DFT results

According to r2SCAN+U, the manganese tungsten oxide Mn2WO6 (P321, no. 150) (remark: the magnetic order is undecided) has a net magnetic moment μ of 0.89 μ_B/atom.
According to r2SCAN+rVV10, Zr2Y2O2N2I3F (Pmmn, no. 59) has a net magnetic moment μ of 0.00 μ_B/atom.
According to r2SCAN+rVV10, the scandium titanium phosphide ScTi4P5 (P-3m1, no. 164) has a net magnetic moment μ of 0.00 μ_B/atom.
According to r2SCAN, the barium strontium zirconium oxide BaSrZrO4 (Cmcm, no. 63) has a volume per atom of 16.0 A^3/atom.